Simulation summary

r2SCAN run on Hf4ZrAl [P-6] finished: V/N = 21.3 Å^3/atom
optPBE-vdW run on RhPt₈Pd₂ [C2/m, monoclinic] finished: calculated Eg = 0.00 eV
r2SCAN+SOC run on Ta6C3N [R3], B substituting for C (site 3 of 3), 1 in 12 finished: energy of substitution = 0.42 eV
WC run on Pb₃CdSn₃Te₇ [P1, triclinic], neutral Te-on-Sn antisite defect (site 3 of 3), pure-element reservoirs, 28-atom supercell (remark: doubtful: it includes the strain energy of another functional's geometry) finished: defect formation enthalpy ΔHf = 1.35 eV